DFT results

crystal  functional  remark  result
cubic NiAl(110) on a chalcopyrite AgAlTe2(103) substrate, coincidence cell 4  r²SCAN+rVV10  this method failed a lab check: work of separation  ideal work of separation 1.28 J/m²
TiO2(101) (P42/mnm) on an antifluorite Be2C(111) substrate  r²SCAN+rVV10  -  ideal work of separation 1.48 J/m²; minimum interfacial distance 1.61 angstrom; interfacial dipole energy 1.03 eV
LaAlO3(10−14) (rhombohedral perovskite structure) with a Ni(111) overlayer  r²SCAN+rVV10  this method failed a lab check: a work of adhesion's change between two substrates  ideal work of separation 1.51 J/m²; adhesion work (no more than twice the surface energy of the metal) 1.51 J/m²; Young–Dupré contact angle 113 °
tetragonal HfSiS(001) on a fcc Cu(100) substrate, coincidence cell 2  r²SCAN+rVV10  -  ideal work of separation 1.42 J/m²; minimum interfacial distance 2.20 angstrom; ΔΦ (HfSiS relative to Cu) 0.199 eV
trigonal Ta2C(0001) on a cubic Ir(111) substrate  r²SCAN+rVV10  -  ideal work of separation 6.71 J/m²; minimum interfacial distance 2.50 angstrom; ΔΦ (Ta2C relative to Ir) -0.589 eV
Fm-3m SrSe(100) on R-3m Ca2PI(0001), fit 2  r²SCAN+rVV10  -  ideal work of separation 0.196 J/m²; minimum interfacial distance 3.40 angstrom; interfacial dipole energy 0.210 eV
P4/mmm MnAl(001) on Fm-3m HfN(100)  r²SCAN+rVV10  -  ideal work of separation 2.10 J/m²; minimum interfacial distance 2.27 angstrom; ΔΦ (MnAl relative to HfN) 1.66 eV
P-3m1 BaMg2Sb2(0001) on R-3m KDyS2(0001)  r²SCAN+rVV10  -  ideal work of separation 0.222 J/m²; minimum interfacial distance 3.46 angstrom; interfacial dipole energy 0.952 eV
cubic Laves phase ZrW2(110) on a TiSi2(021) (Cmcm) substrate  r²SCAN+rVV10  -  ideal work of separation 4.75 J/m²; minimum interfacial distance 2.43 angstrom; ΔΦ (ZrW2 relative to TiSi2) -1.17 eV
cubic TiN(100) on a monoclinic As2Se3(010) substrate  r²SCAN+rVV10  this method failed a lab check: work of separation  ideal work of separation 0.857 J/m²
cubic ZrN(100) on a cubic LuMg(100) substrate  r²SCAN+rVV10  -  ideal work of separation 2.18 J/m²; minimum interfacial distance 2.31 angstrom; ΔΦ (ZrN relative to LuMg) -1.09 eV
half-Heusler HoNiSb(110) on a tetragonal CuGaS2(110) substrate  r²SCAN+rVV10  -  ideal work of separation 1.43 J/m²; minimum interfacial distance 2.26 angstrom; interfacial dipole energy -1.31 eV
orthorhombic Si2N2O(110) on a rhombohedral MgTiO3(01-12) substrate  r²SCAN+rVV10  -  ideal work of separation 2.73 J/m²; minimum interfacial distance 1.66 angstrom; interfacial dipole energy 0.983 eV
Fd-3m Ge(100) on F-43m ErNiSb(100)  r²SCAN+rVV10  -  ideal work of separation 1.83 J/m²; minimum interfacial distance 2.22 angstrom; interfacial dipole energy 0.734 eV
hexagonal Ti3Se4(11-20) on a fcc Cu(110) substrate, coincidence cell 2  r²SCAN+rVV10  -  ideal work of separation 1.24 J/m²; minimum interfacial distance 2.29 angstrom; ΔΦ (Ti3Se4 relative to Cu) -0.0902 eV
cubic HfO2(111) on a tetragonal Ca2ZnN2(001) substrate  r²SCAN+rVV10  -  ideal work of separation 0.519 J/m²; minimum interfacial distance 2.54 angstrom; interfacial dipole energy 0.825 eV
cubic BaMoO3(100) on an orthorhombic SrNbO3(010) substrate  r²SCAN+rVV10  -  ideal work of separation 3.26 J/m²; minimum interfacial distance 2.02 angstrom; ΔΦ (BaMoO3 relative to SrNbO3) 0.816 eV
cubic NdSe(100) on a tetragonal CdSiAs2(110) substrate, coincidence cell 2  r²SCAN+rVV10  this method failed a lab check: work of separation  ideal work of separation 1.29 J/m²
trigonal CaZn2As2(10-11) on a monoclinic HfO2(10-1) substrate  r²SCAN+rVV10  -  ideal work of separation 1.11 J/m²; minimum interfacial distance 1.97 angstrom; interfacial dipole energy 0.487 eV
Fm-3m PbSe(111) on F-43m InP(111)A, fit 4  r²SCAN+rVV10  -  ideal work of separation 0.624 J/m²; minimum interfacial distance 2.70 angstrom; interfacial dipole energy -0.282 eV
rhombohedral GaF3(01-12) on a HfO2(010) (Pbca) substrate  r²SCAN+rVV10  -  ideal work of separation 2.08 J/m²; minimum interfacial distance 1.89 angstrom; interfacial dipole energy 2.44 eV
cubic CaF2(111) on an orthorhombic AlTaO4(010) substrate  r²SCAN+rVV10  -  ideal work of separation 0.998 J/m²; minimum interfacial distance 1.82 angstrom; interfacial dipole energy -1.14 eV
TiC(001) (rock salt structure) with an In(101) overlayer  r²SCAN+rVV10  -  ideal work of separation 1.75 J/m²; adhesion work (no more than twice the surface energy of the metal) 1.03 J/m²; Young–Dupré contact angle 0 °; interface distance d_int 2.34 angstrom
cubic Li2AgSb(110) on a cubic InSb(110) substrate  r²SCAN+rVV10  -  ideal work of separation 1.12 J/m²; minimum interfacial distance 2.83 angstrom; interfacial dipole energy 0.0456 eV